We ran r²SCAN on interstitial O atom in the vicinity of the a-HfO2/a-In3GaZn2O8 interface (0.9 Å into the amorphous HfO2 from interface 1, bonded to 2 Hf + 1 O at charge +1, bonded to 1 Hf + 1 In + 1 Zn at charge -2) (remark: one site in one model; the same calculation in HSE06 missed its lab check) and found that its +1/0 CTL referenced to the VBM of amorphous In3GaZn2O8 is 0.20 eV and its 0/-2 CTL referenced to the VBM of amorphous In3GaZn2O8 is 0.63 eV. When O vacancy near the amorphous Al2O3/amorphous In3GaZn2O8 interface (distance to interface 2 = 0.6 Å, in a-In3GaZn2O8, nearest neighbors 1 × Al, 1 × Ga, 1 × In) is calculated with HISS (remark: one site in one model; one charge is only metastable; the glass itself may hold the carrier; not converged with the cell's size; a lower structure may be missing; the same calculation in HSE06 missed its lab check), the +2/+1 CTL referenced to the VBM of amorphous In3GaZn2O8 is 3.55 eV and the +2/0 CTL referenced to the VBM of amorphous In3GaZn2O8 is 3.26 eV.